DFT results

HfY (space group C2/m) by PET-OMat-S (machine-learned potential) → V/N 26.7 Å3/atom